{"formula": "amorphous SiO₂ with 4.1×10¹⁴ OH/cm²", "case": "reaction O-H* + AlMe3 → O-AlMe2* + CH4 (AlMe3 = trimethylaluminium) at a full inhibitor layer of bis(dimethylamino)dimethylsilane (bound by SiMe2(NMe2)2 + H* → SiC4H12N* + C2H7N; 2.1 per nm²), supercell area 1.45 nm², p_gas = 10 Pa", "xc": "transition-state theory on ωB97M-V//r2SCAN+rVV10", "remark": "not checked against measurements; one patch of a glass that a learned potential made; the slab has a lower form; with estimated vibrations", "log10 of the site-normalised net rate (s⁻¹) at 150 °C, parallel reactions not considered": -2.5, "log10 of the site-normalised net rate (s⁻¹) at 250 °C, parallel reactions not considered": -1.7, "log10 of the site-normalised net rate (s⁻¹) at 350 °C, parallel reactions not considered": -1.7}
{"formula": "NH₂/NH-terminated amorphous Si₃N₄ (4.3 NH₂/nm², 4.3 NH/nm²)", "case": "reaction N-H* + MoO2Cl2 → N-MoO2Cl* + HCl at a full inhibitor layer of 2,2,6,6-tetramethyl-3,5-heptanedione (enol) (bound by Hthd + NH2* → C11H19O2* + NH3; 1.7 per nm²), less one molecule per cell,, supercell area 1.16 nm², p_gas = 10 Pa", "xc": "transition-state theory on rev-vdW-DF2//r2SCAN+rVV10", "remark": "not checked against measurements; its edge-sharing tetrahedra may be unusually reactive; one patch of a glass that a learned potential made; the reference layer relaxed to a lower form; the slab has a lower form; with estimated vibrations", "log10 of the site-normalised net rate (s⁻¹) at 250 °C, parallel reactions not considered": -0.6, "log10 of the site-normalised net rate (s⁻¹) at 400 °C, parallel reactions not considered": -0.6, "log10 of the site-normalised net rate (s⁻¹) at 550 °C, parallel reactions not considered": -0.5}
{"formula": "clean tungsten (110) surface", "case": "reaction HfCl4 → HfCl3* + Cl* at a full inhibitor layer of acetic acid (bound by AcOH → C2H3O2* + ½ H2; 7.4 per nm²), less one molecule per cell,, supercell area 1.48 nm², p_gas = 10 Pa", "xc": "transition-state theory on rev-vdW-DF2//r2SCAN+rVV10", "remark": "not checked against measurements; the inhibitors move aside, over an unknown barrier; the product can fall back, so it assumes a further step that takes 1 s; with estimated vibrations", "log10 of the site-normalised net rate (s⁻¹) at 150 °C, parallel reactions not considered": -26.0, "log10 of the site-normalised net rate (s⁻¹) at 250 °C, parallel reactions not considered": -23.2, "log10 of the site-normalised net rate (s⁻¹) at 350 °C, parallel reactions not considered": -21.7}
{"formula": "bare Ru(0001)", "case": "reaction [C4H9S]* + Ru(EtCp)2 → EtCp* + [C4H9S]Ru(EtCp) (Ru(EtCp)2 = bis(ethylcyclopentadienyl)ruthenium) at a full inhibitor layer of butanethiol (bound by BuSH → C4H9S* + ½ H2; 5.7 per nm²), less one molecule per cell,, 1.57 nm² cell, gas at 10 Pa", "xc": "transition-state theory on r2SCAN+rVV10", "remark": "not checked against measurements; an inhibitor lifts off the surface, over an unknown barrier; from a constrained structure, not a true saddle; includes a rearrangement of the surface; its electronic state is in doubt; the final products' energy is unknown; the top may be a constrained point on the way into the layer; with estimated vibrations", "log10 of the site-normalised net rate (s⁻¹) at 150 °C, parallel reactions not considered": -30.9, "log10 of the site-normalised net rate (s⁻¹) at 250 °C, parallel reactions not considered": -25.3, "log10 of the site-normalised net rate (s⁻¹) at 350 °C, parallel reactions not considered": -21.5}
{"formula": "amorphous HfO₂ with 6.7×10¹⁴ OH/cm²", "case": "reaction [C5H7O2]* + HfCl4 → Cl* + [C5H7O2]HfCl3* at a full inhibitor layer of acetylacetone (enol) (bound by Hacac + OH* → C5H7O2* + H2O; 3.3 per nm²), supercell area 1.19 nm², p_gas = 10 Pa", "xc": "transition-state theory on HSE06-D3(BJ)//r2SCAN+rVV10", "remark": "not checked against measurements; from a constrained structure, not a true saddle; in the adsorbed product the ligand only bridges to the surface; one patch of a glass that a learned potential made; the product can fall back, so it assumes a further step that takes 1 s; the top may be a constrained point on the way into the layer; with estimated vibrations", "log10 of the site-normalised net rate (s⁻¹) at 150 °C, parallel reactions not considered": 4.1, "log10 of the site-normalised net rate (s⁻¹) at 250 °C, parallel reactions not considered": 3.5, "log10 of the site-normalised net rate (s⁻¹) at 350 °C, parallel reactions not considered": 1.0}